Simulation summary

| Crystal | Space group | Case | Method | Remark | Largest local magnetic moment (spin contribution) [Bohr magnetons] |
|---|---|---|---|---|---|
| Cu2 In1 O4 Sc1 | R3̄m, #166 | neutral Cu on the Sc site (CuSc), 32-atom cell | LAK | - | 0.814 |
| Cs1 Gd1 Mn1 Se3 | Cmcm, #63 | - | PBEsol | not the ground state | 7.019 |
| K2NaMnCl6 | I4/m | neutral Cl interstitial, 30-atom cell | r²SCAN+rVV10 | - | 3.734 |
| Br1 Cl5 Cs2 Os1(100) slab | I4mm, #107 | 14.6 Å film | r2SCAN | - | 1.347 |
| F2 Fe2 O1 Se2 Sr2(100) slab | I4/mmm, #139 | 4.0 Å film | HSEsol | - | 3.460 |
| Co3 Fe2 Pt4 | C2/m, #12 | Mn atom occupying a Fe lattice site (MnFe), 25% Mn | HISS | - | 4.176 |
| V3PO7 | - | (11-20) film, about 8 Å thick (on the ordered crystal's own axes), with Mn for the outermost V | r2SCAN | - | 4.452 |
| Cd1 Cl6 V2 | C2/m, #12 | two-dimensional crystal, 2 layers | r2SCAN | not the ground state | 2.626 |
| Mn1 P2 Rb2 S6(010) slab | P2₁/c, #14 | 6.1 Å film | GAM | - | 4.477 |
| strontium iron rhenium oxide(100) slab | I4/m, #87 | 5.5 Å film | r²SCAN+rVV10 | - | 3.207 |
| Cl6 Cu2 Mo1 | - | two-dimensional crystal | r²SCAN+D3(BJ) | - | 1.823 |
| Hg3 S4 Se2 Zn3 | Pmm2, #25 | Sb atom occupying a S lattice site (SbS) (site 1 of 4), 1 in 8 | HISS | - | 0.282 |
| graţianite (MnBi₂S₄) | - | - | PBEsol | not the ground state | 4.226 |
| F2 Mg1 Mn1 O8 P2 V1 | P1̄, #2 | - | r²SCAN+rVV10 | - | 3.778 |
| shandite-type Co₃Sn₂Se₂ | - | neutral Co on the Se site (CoSe), 28-atom cell | HISS | - | 1.988 |
| Ba1 F6 Os1(112̄0) slab | R3̄, #148 | 7.5 Å film | r2SCAN | - | 1.152 |
| PuI3 | Cmcm | - | rVV10 | - | 4.974 |
| F6 Ni1 Rh1(101̄0) slab | R3̄, #148 | 4.3 Å film | HSE06 | - | 1.857 |
| zircon-type ytterbium vanadate(100) slab | - | 7.0 Å film | r2SCAN | - | 0.932 |
| CsVI3 | P63/mmc | (10-10) surface, 13.8 Å film | PBEsol | not the ground state | 2.693 |
| MoTlOCl4 | C2 | sheet, 2 layers | MS-PBEl | - | 0.826 |
| Cs2MnCl6 | Fm-3m | (110) surface, 10.7 Å film | HSE06 | - | 3.246 |
| monoclinic wolframite-type copper(II) tungstate(010) slab | - | 11.0 Å film | HSEsol | not the ground state | 0.804 |
| Cu2 Hf1 Mg2 O8 Si1 | C2/m, #12 | - | HSE06 | - | 0.769 |
| fluorite plutonium(IV) oxide | - | - | r2SCAN | - | 4.187 |
| Cr1 F6 Mg1(112̄0) slab | P312, #149 | 7.2 Å film | HSE06 | - | 1.833 |
| scheelite-type SrMoO4 | I41/a | V substituting for Sr, 1 in 8 | PBEsol | doubtful: two programs disagree under PBEsol | 2.013 |
| Ge3 Ni2 O8(110) slab | C2/m, #12 | 4.9 Å film | HSE06 | - | 1.706 |
| Mg1 Mn2 O8 | - | W atom occupying a Mn lattice site (WMn) in a sheet, 1 in 6 | r2SCAN | doubtful: the run may have ended in a false, metastable or unconverged electronic or spin state | 0.436 |
| Fe1 I4 Rb2 | P2₁, #4 | - | r2SCAN | - | 3.511 |
| double perovskite Sr₂CoNbO₆ | Fm3̄m, #225 | Sn atom occupying a Co lattice site (SnCo), 1 in 4 | GAM | - | 2.831 |
| orthorhombic LuFeO₃(100) slab | - | 5.5 Å film | r2SCAN | doubtful: the result may have an error that comes from the set-up or the analysis | 3.869 |